Calculations on CO-precovered Ru(0001) (7.9 CO per nm²) with adsorbed RuCl₂(CO)₃ (surface cell area 1.02 nm²) with optB88-vdW//rev-vdW-DF2 (remark: the same calculation in rev-vdW-DF2 missed its lab check on clean surfaces; an adsorbed state may be short-lived; it may split as it lands) yield a ΔE_ads relative to the clean surface (positive = weaker adsorption) of 2.38 eV.
With rev-vdW-DF2, we obtain for HI adsorbed on the Mo(110) surface with 2.3 preadsorbed acetylacetonate ligands per nm² (1.75 nm² cell, acac: acetylacetonate) (remark: this method missed its lab check on clean surfaces; an adsorbed state may be short-lived; the layer has a lower arrangement that the search missed; the clean surface's cell may differ in width) a ΔE_ads relative to the clean surface (positive = weaker adsorption) of 0.43 eV.